{"formula": "monoclinic SnPb3TeSSe2", "sg": "C2/m, No. 12", "xc": "SCAN", "remark": "doubtful: it includes the strain energy of another functional's geometry", "energy of mixing ΔE_mix (reference states: Pb3SnS2Se2 and Pb3SnTe2Se2, both in space group R-3m) [meV atom⁻¹]": 23.81}